With LDA, we obtain for Ba2Zn2OSe2F2 (I4/mmm) a frequency of the lowest Γ-point optical mode (negative values denote imaginary frequencies) of 80.31 cm-1.
With r2SCAN, we obtain for tetragonal ordered Si₀.₁₂₅Ge₀.₈₇₅ (P-4m2) (-3% [110] uniaxial strain, lateral dimensions fixed) an elastic strain energy of 8.590 meV atom⁻¹ and a σ_uniaxial (tensile > 0) of -4.143 GPa.